| formula | space group | functional | remark | result |
|---|---|---|---|---|
| Ag3(PO4)2 | P-1, No. 2 | hybrid DFT (HSE06) | - | computed energy gap 1.03 eV |
| CaTi3O(PO4)3 | P21/m, No. 11 | hybrid DFT (HSE06) | - | computed energy gap 2.25 eV |
| YMg3Ag2 | P6/mmm, No. 191 | DFT (r2SCAN) | - | optical dielectric constant (real part, 633 nm) -7.1; imaginary relative permittivity (2nk) at 633 nm 13 |
| C16H18N4S2 | P21/c, No. 14 | r²SCAN+rVV10 | - | electron band mass 11.00 m_e |
| Sc8CoGa3 | P63mc, No. 186 | DFT (r2SCAN) | - | magnetization M 0.00 μ_B/atom |
| VW3(PO4)6 | P1 | r²SCAN+U | - | magnetic moment on the vanadium atom 1.54 μ_B |
| CaMoNiP2 | I-4m2, No. 119 | DFT (r2SCAN) | - | average Bader charge of Ca 1.45 e; average Bader charge of Mo 0.64 e; average Bader charge of Ni -0.01 e; average Bader charge of P -1.04 e |
| Ca3Mg2In4 | C2/m, No. 12 | DFT (r2SCAN) | - | bulk modulus 39 GPa |
| Co3Ir | P-6m2, No. 187 | DFT (r2SCAN) | - | NN Co–Co separation 2.45 Å; NN Ir–Ir separation 2.60 Å |
| ordered CaNi2As0.5P1.5 | P-4m2, No. 115 | DFT (r2SCAN) | metallic, and in good metals electrons carry most of the heat | bulk/shear modulus ratio 2.37; longitudinal speed of sound 5.97 km/s; transverse sound velocity 3.10 km/s; average elastic wave velocity v_m 3.47 km/s; Debye temp. 421 K; κ_min 1.1 W m⁻¹ K⁻¹ |
| CsNaPbS2 | C2/m | r²SCAN+rVV10 | - | computed direct gap E_g^dir 2.21 eV; computed E_g^SOC 1.84 eV |
| Mg2Pt3CuSi4 | P-4m2, No. 115 | DFT (r2SCAN) | - | width of the photon-energy range with hyperbolic dispersion 0.00 eV; avg. Im ε_inter for λ from 800 to 2500 nm 37 |
| V2Ru | I4/mmm | DFT (r2SCAN) | - | NN V–V separation 2.55 Å; minimum vanadium–ruthenium bond distance d_min 2.59 Å |
| C9H5Cl2NO | P2/c, No. 13 | r²SCAN+rVV10 | - | minimum hydrogen–oxygen bond distance d_min 1.00 Å; minimum carbon–hydrogen bond distance d_min 1.08 Å; minimum carbon–nitrogen bond distance d_min 1.32 Å; minimum carbon–oxygen bond distance d_min 1.33 Å; NN C–C separation 1.37 Å; minimum carbon–chlorine bond distance d_min 1.73 Å |
| FeIr5In4 | P4/mmm, No. 123 | DFT (r2SCAN) | - | N(E_F) including spin-orbit coupling 0.36 per eV per atom |
| TiNb4C4 | I4/m, No. 87 | DFT (r2SCAN) | - | volume 12.3 Å3/atom |